compound	space group	system	functional	remark	result
wurtzite GaN with Lu on 8.33% of the cation sites	-	(0001) film at +3% biaxial strain, one quasi-random Ga44Lu4N48 cell	r²SCAN+rVV10	not checked against measurements	static permittivity perpendicular to c (at fixed strain) 10.83; static permittivity along c (at fixed strain) 11.90
VN	P-6m2, No. 187	migration of the Ru interstitial	optB86b-vdW on r²SCAN geometries	not checked against measurements; a lower path may be missing	migration barrier (along [001]) 1.11 eV; upper bound on the migration barrier (in all three dimensions) 1.26 eV; solution energy at the highest saddle (against bulk Ru) 13.02 eV; migration barrier as a true interstitial, never resting on a host atom's site 0.57 eV
gas-phase dissociative ionization e⁻ + As(tBu) → As⁺ + tBu + 2 e⁻	-	-	ωB97M-V//ωB97X-D3(BJ)	not checked against measurements; an atom's spin-orbit lowering may be too small	thermochemical threshold energy at 0 K 11.68 eV
diamond-cubic Ge	Fd-3m	interstitial Sn, in the lowest form on its migration path	r2SCAN meta-GGA	a rival form or path lies close; this method missed its lab check	lowest principal value of the elastic dipole (positive if it expands the crystal) (charge +2, Fermi level at the valence band top) 15.1 eV; middle principal value of the elastic dipole (positive if it expands the crystal) (charge +2, Fermi level at the valence band top) 16.1 eV; highest principal value of the elastic dipole (positive if it expands the crystal) (charge +2, Fermi level at the valence band top) 16.4 eV